Calculations on one H2 molecule in phosphosilicate glass (PSG) with P:Si = 1:8 (Si₃₂P₄O₇₄ model) (bottleneck geometry for a single cell: centre to nearest atom of the empty glass 1.42 Å, ring composition 9 Si, 2 P and 11 O, shortest guest–glass separation H···O 1.98 Å) with transition-state theory on r2SCAN+rVV10 (remark: not checked against measurements; the glass is a bond-switching model; uncertain by an order of magnitude or more; a real film may be far more permeable) yield a cell-specific log10 permeability (mol/(m s Pa), dilute gas, T = 25 °C) of -22.8, a cell-specific log10 permeability (mol/(m s Pa), dilute gas, T = 200 °C) of -19.2, a cell-specific log10 permeability (mol/(m s Pa), dilute gas, T = 400 °C) of -17.3 and a cell-specific log10 permeability (mol/(m s Pa), dilute gas, T = 900 °C) of -15.3.
Calculations on one Xe atom in CH₂-bridged OSG (SiCOH) with CH₂ at 25% of the bridging sites (modeled as Si₃₂C₁₆O₄₈H₃₂) with transition-state theory on r2SCAN on r2SCAN+rVV10 geometries (remark: not checked against measurements; the glass is a bond-switching model; may hold only below about 10^4 Pa; uncertain by an order of magnitude or more; a real film may be far more permeable) yield a log10 P (P in mol m⁻¹ s⁻¹ Pa⁻¹, dilute gas, 25 °C, median of 5 cells) of -45.0.
With transition-state theory on r2SCAN+rVV10, we obtain for one triplet O2 molecule in amorphous SiO2 (remark: a learned potential made the glass; the search can miss sites where the gas takes an electron or reacts; uncertain by an order of magnitude or more) a log10 P (P in mol m⁻¹ s⁻¹ Pa⁻¹, dilute gas, 200 °C, median of 5 cells) of -20.8, a log10 P (P in mol m⁻¹ s⁻¹ Pa⁻¹, dilute gas, 400 °C, median of 5 cells) of -19.1 and a log10 P (P in mol m⁻¹ s⁻¹ Pa⁻¹, dilute gas, 900 °C, median of 5 cells) of -17.3.
Calculations on one HF molecule in amorphous carbon-doped silicon oxide (SiCOH) with a methyl/Si molar ratio of unity (represented by Si₂₂C₂₂O₃₃H₆₆) (at one supercell's bottleneck, with a closest H–H contact of 1.98 Å and its centre 1.59 Å from the nearest atom of the empty host) with transition-state theory on r2SCAN+rVV10 (remark: not checked against measurements; the glass is a bond-switching model; uncertain by an order of magnitude or more; a real film may be far more permeable) yield a cell-specific log10 permeability (mol/(m s Pa), dilute gas, T = 200 °C) of -13.7 and a cell-specific log10 permeability (mol/(m s Pa), dilute gas, T = 400 °C) of -13.6.
Calculations on one CH4 molecule in Si₄O₅N₂ in non-crystalline form (bottleneck geometry for a single cell: centre to nearest atom of the empty glass 1.9 Å, ring composition 8 Si, 3 N and 5 O, shortest guest–glass separation H···O 2.10 Å) with transition-state theory on r2SCAN+rVV10 (remark: not checked against measurements; a learned potential made the glass; uncertain by an order of magnitude or more; a real film may be far more permeable) yield a cell-specific log10 permeability (mol/(m s Pa), dilute gas, T = 25 °C) of -44.8, a cell-specific log10 permeability (mol/(m s Pa), dilute gas, T = 200 °C) of -33.9, a cell-specific log10 permeability (mol/(m s Pa), dilute gas, T = 400 °C) of -28.4 and a cell-specific log10 permeability (mol/(m s Pa), dilute gas, T = 900 °C) of -22.6.
With transition-state theory on PBE0-D3(BJ) on r2SCAN+rVV10 geometries, we obtain for one NO molecule in hydrogenated amorphous silicon carbonitride (a-SiCN:H, 39 at.% H, Si₃₆N₂₂C₂₈H₅₄ cell) (remark: not checked against measurements; the glass is a bond-switching model; the search can miss sites where the gas takes an electron or reacts; uncertain by an order of magnitude or more; a real film may be far more permeable; in some cells the barrier is only a lower bound for its path, or the top is approximate, as no saddle converged) a log10 P (P in mol m⁻¹ s⁻¹ Pa⁻¹, dilute gas, 25 °C, median of 5 cells) of -20.3, a log10 P (P in mol m⁻¹ s⁻¹ Pa⁻¹, dilute gas, 200 °C, median of 5 cells) of -18.4 and a log10 P (P in mol m⁻¹ s⁻¹ Pa⁻¹, dilute gas, 400 °C, median of 5 cells) of -17.4.
With transition-state theory on r2SCAN on r2SCAN+rVV10 geometries, we obtain for one H2 molecule in amorphous InGaZnO4 (remark: not checked against measurements; a learned potential made the glass; for the intact gas, which may also react with the glass; uncertain by an order of magnitude or more; a real film may be far more permeable; in some cells a lower path may be missing, or the gas reacts beyond the saddle) a log10 P (P in mol m⁻¹ s⁻¹ Pa⁻¹, dilute gas, 25 °C, median of 5 cells) of -47.2, a log10 P (P in mol m⁻¹ s⁻¹ Pa⁻¹, dilute gas, 200 °C, median of 5 cells) of -34.9 and a log10 P (P in mol m⁻¹ s⁻¹ Pa⁻¹, dilute gas, 400 °C, median of 5 cells) of -28.6.
Calculations on one H2O molecule in BPSG with an atomic ratio B:P:Si = 3:2:14 (modeled as Si₂₈B₆P₄O₇₅) (bottleneck in one cell, ring of 6 Si + 3 B + 1 P + 10 O, center 1.98 Å from the closest atom of the pristine glass, closest contact d(H–O) = 1.77 Å) with transition-state theory on r2SCAN+rVV10 (remark: not checked against measurements; the glass is a bond-switching model; uncertain by an order of magnitude or more; a real film may be far more permeable) yield a cell-specific log10 permeability (mol/(m s Pa), dilute gas, T = 200 °C) of -17.0, a cell-specific log10 permeability (mol/(m s Pa), dilute gas, T = 400 °C) of -16.4 and a cell-specific log10 permeability (mol/(m s Pa), dilute gas, T = 900 °C) of -15.8.